Simulation summary

r²SCAN+U+rVV10 run on WMoBr₆ (P6̄2m) finished: energy of formation = -0.75 eV/atom
r2SCAN meta-GGA run on LiSmSe₂ (I4₁/amd) finished: energy of formation = -1.93 eV/atom
r2SCAN meta-GGA run on Ti₅MnSb₂ (I4/mcm) finished: energy of formation = -0.45 eV/atom
r2SCAN meta-GGA run on MnFeCoNi₅ (Pmmm) finished: energy of formation = -0.14 eV/atom
r2SCAN meta-GGA run on CePt4Al4 (P4/nmm) finished: energy of formation = -1.13 eV/atom
r2SCAN meta-GGA run on Rb₄OI₂ (I4/mmm) finished: energy of formation = -1.48 eV/atom
r2SCAN meta-GGA run on TaW₂C₃ (P6₃/mmc) finished: energy of formation = -0.14 eV/atom
r2SCAN meta-GGA run on Lu2CdTiO6 (R3) finished: energy of formation = -3.14 eV/atom
GGA-PBEsol run on TlTh2Te6 (Immm) finished: energy of formation = -0.91 eV/atom
r²SCAN+rVV10 run on LiBO₂ (Iba2), no spin finished: energy of formation = -2.55 eV/atom; vs experimental value: LiBO2 (P21/c): formation enthalpy = -1032.2 kJ/mol (298.15 K)
r²SCAN+U run on LiFeO(PO₄) (Cmme) finished: energy of formation = -1.99 eV/atom
r2SCAN meta-GGA run on cubic Ca₃PCl₃ finished: energy of formation = -2.32 eV/atom
r2SCAN meta-GGA run on LaFeCoSi₂ (I4̄m2) finished: energy of formation = -0.55 eV/atom
r²SCAN+rVV10 run on CoO₂ (R3̄m) finished: energy of formation = -1.04 eV/atom
r²SCAN+U run on K₂Ag₂Cr₃O₁₁ (P1), no spin finished: energy of formation = -1.58 eV/atom
r2SCAN meta-GGA run on NaGdW2O8 (I-4) finished: energy of formation = -2.73 eV/atom
r²SCANh run on AlSbO₄ (P4̄2₁m) finished: energy of formation = -2.32 eV/atom
HSE06 hybrid DFT run on RbCu₂Cl₃ (Cmcm) finished: energy of formation = -1.14 eV/atom
r2SCAN meta-GGA run on Ca7Ir3 (Im-3m) finished: energy of formation = -0.29 eV/atom
r2SCAN meta-GGA run on Rb₂Cu₃S₃ (P4/nmm), no spin finished: energy of formation = -0.69 eV/atom
r2SCAN meta-GGA run on ThCrP (P4/nmm) finished: energy of formation = -0.84 eV/atom
r2SCAN meta-GGA run on CsTiF₄ (Cmmm) finished: energy of formation = -3.45 eV/atom
GGA-PBE run on NiMnSb₂O₆ (R3) finished: energy of formation = -1.19 eV/atom
r²SCAN+rVV10 run on Lu₂SnTe₄ (P2/c) finished: energy of formation = -1.17 eV/atom
GGA-PBE run on Nd₂LuO₄I (P4/mmm) finished: energy of formation = -2.98 eV/atom
GGA-PBE run on TiIrGa (P63/mmc) finished: energy of formation = -0.68 eV/atom
PBE0 run on LiFeCr2O8 (P-4) finished: energy of formation = -1.59 eV/atom
r2SCAN meta-GGA run on Zr₅Si₃ (I4/mcm) finished: energy of formation = -0.84 eV/atom; vs experimental value: Zr5Si3 (P63/mcm): formation enthalpy = -146.7 kcal/mol, or -0.7952 eV/atom (298 K)
GGA-PBE run on Ca₃CrN₃H (P6₃/m) finished: energy of formation = -0.91 eV/atom
r2SCAN meta-GGA run on Li₂Ta₂N₃ (P6₃/mmc) finished: energy of formation = -1.10 eV/atom
r2SCAN meta-GGA run on Mg₂Zr₇Pt (P4mm) finished: energy of formation = -0.21 eV/atom
r2SCAN meta-GGA run on Na2FeO3 (C2/m) finished: energy of formation = -1.67 eV/atom